Simulation summary

1. F-decorated O vacancy near the interface of amorphous Al2O3 on amorphous SiO2, at a depth of 1.2 Å in amorphous Al2O3 from interface 2: r²SCAN (remark: one site in one model; not checked against measurements) energy to release F to an interstitial site 4.7 Å into amorphous SiO2, Fermi level at the CBM of amorphous Al2O3 -1.00 eV
2. unsupported (010) nanosheet comprising 6 cationic layers of orthorhombic Pca21-Hf0.5Zr0.5O2, (1×2) surface cell, no adsorbates, polar axis along [001], Hf and Zr on alternating planes: r2SCAN+rVV10 (remark: the same calculation in HSE06 missed its lab check; it may have no barrier to the lower form; only metastable; the k-mesh can miss a band edge) E_vac − E_VBM(bulk) on the side with the higher vacuum level 8.49 eV, IP (bulk VBM, lower-vacuum-level side) 7.69 eV
3. clean InAs(001)-β2(2×4), neutral Ga atom on In's site, 2.96 nm² cell: rev-vdW-DF2//r2SCAN+rVV10 (remark: r2SCAN+rVV10 missed its lab check) sixth-to-second-layer segregation energy for the fourfold site, negative if favorable 0.16 eV, ΔE_seg(6→2, 3-fold site), negative = favourable 0.10 eV, energy change on moving the atom from the sixth to the fourth layer -0.02 eV
4. beta-Si3N4, nearest-neighbor Si_{N}–Al_{Si} pair, ground-state structure at each charge state q: HSE06 (remark: the pair may not be bound; not checked against measurements) lowest principal elastic dipole moment at charge -2 and E_F = E_v (positive sign: defect expands the lattice) 10.9 eV, middle eigenvalue of the elastic dipole tensor, charge state -2, E_F at the valence band maximum (positive for lattice expansion) 27.2 eV, largest principal value of the elastic dipole tensor in charge state -2 with the Fermi level at the VBM (positive for lattice expansion) 34.6 eV
5. manganese occupying aluminum sites at a Σ7 (321)/[-111] symmetrical tilt boundary in NiAl with the CsCl structure, solute coverage of 1.09 nm⁻²: LDA + Landauer transport (remark: the same calculation in r2SCAN missed its lab check on pure metals' clean boundaries; what a magnetic solute adds depends strongly on the functional; may not be converged) spin-up resistance-area product 1.36 fΩ m², spin-down channel area-specific resistance 1.62 fΩ m²
6. the reaction CH3OH* → CH2OH* + H* on Ir(211) precovered with 1.6 (EtCp) per nm², 1.82 nm² cell: rev-vdW-DF2 (remark: this method missed its lab check on clean surfaces' barriers; the barrier may be too high, as the path starts above the reactants' lowest state) barrier height from the adsorbed reactant to the transition state 0.50 eV, transition-state energy relative to the separately adsorbed products 1.21 eV
7. amorphous In-Ga-Zn-O (In:Ga:Zn = 2:3:1), In atom (bonded to 5 O; 3.21 Å from the defect) at an O vacancy holding two H (charge 0; as two H on metals; the missing O was bonded to 1 In and 2 Ga; nearest metals Ga at 2.0 Å, In at 2.1 Å, Ga at 2.5 Å, In at 3.0 Å and Ga at 3.4 Å): HSE06 on r2SCAN geometries (remark: such values missed their lab check, which had only other elements; a learned potential made the glass) quadrupole coupling constant C_Q of ¹¹⁵In 151 MHz
8. O vacancy holding one H in amorphous In-Ge oxide (In:Ge = 5:1), site-averaged: HISS (remark: a learned potential made the glass; not checked against measurements) ΔE per H for filling the vacancy from H2(g), q = 0 (empty) → +1 (filled), E_F = E_CBM (negative = favorable) -0.34 eV, ΔE per H for filling the vacancy from H2(g), q = +2 (empty) → +1 (filled), E_F = E_CBM (negative = favorable) -0.62 eV
9. amorphous In-Zn oxide (In:Zn = 1:1), O atom (bonded to 4 Zn; 3.24 Å from the defect) at an O vacancy holding one H (charge +1; as H on metal; the missing O was bonded to 1 In and 3 Zn; nearest metals In at 1.8 Å, Zn at 2.1 Å, Zn at 2.3 Å, Zn at 3.1 Å and Zn at 3.3 Å): r²SCAN (remark: not checked against measurements; a learned potential made the glass; includes a lasting rearrangement of the glass; without the cell's charged background, about 0.2 eV higher per unit of positive charge; with the core hole its sign may differ) initial-state contribution to the O 1s binding energy shift from the average over O atoms in the defect-free film 0.00 eV, initial-state O 1s core-level shift (CLS) from the same atom's binding energy in the pristine structure 0.07 eV
10. pre-reaction complex of the gas-phase ligand exchange NbH2F3 + AlH3 → NbH3F2 + AlH2F, spin multiplicity 1: ωB97X-D3(BJ) interatomic distance R(Nb-F) for the bond cleaved during the reaction 1.86 Å, Mayer bond order of the Nb–F bond broken in the reaction 0.99, interatomic distance R(Al-H) for the bond cleaved during the reaction 1.73 Å, Mayer bond order of the Al–H bond broken in the reaction 0.41, d(Nb–H) for the bond formed by the reaction 1.87 Å, Mayer bond index of the Nb-H bond that the reaction creates 0.54
11. a-In-Zn-O (cation ratio In:Zn = 1:3), O atom (of a hydroxyl; neighbours Zn at 1.99 Å (which has 4 O), Zn at 1.99 Å (4 O), Zn at 1.99 Å (4 O); H at 1.033 Å; 1.03 Å from the defect) at interstitial H (charge +1; as a hydroxyl; nearest metals Zn at 2.4 Å, Zn at 2.4 Å, Zn at 2.5 Å, Zn at 2.5 Å and In at 3.0 Å), broadened by 1 eV, energy scale aligned to the experimental peak of ZnO: LAK with a full core hole on r2SCAN geometries (remark: such values missed their lab check; a learned potential made the glass; includes a lasting rearrangement of the glass) oxygen K-edge XAS onset (0.25 Mb cross-section threshold) 533.63 eV, intensity-weighted mean energy of the O K-edge absorption (528–548 eV) 539.83 eV, E_peak (O K-edge XAS, peak 1 of 2) 535.5 eV, hν at the 2nd of 2 O K-edge absorption maxima 540.3 eV
12. interstitial C near the interface of SiO2 on the polar faces of 4H-SiC (model 3), 5.4 Å into the 4H-SiC from interface 2, the C face, (000-1), of 4H-SiC against SiO2, bonded to 1 C + 2 Si at charge +2, bonded to 4 Si at charge -2: r²SCAN (remark: one site in one model; the defect moves or rebonds away from this site; its depth differs with its charge; the same calculation in HSE06 missed its lab check) -1/-2 CTL referenced to the 4H-SiC VBM 2.60 eV